HSE06//r²SCAN+rVV10 predicts that the removal of one surface atom as GeCl2(g) on Ge(100)-(2×1) slab with one H per dimer atom, after 1.6 HCl molecules per nm² are adsorbed (lateral cell area of 1.28 nm²) (remark: not checked against measurements; a rebuilt layer, which a real surface needn't reach; an upper bound) has a removal energy (at the easiest site found, with any ligands taken from the surface) of 3.20 eV.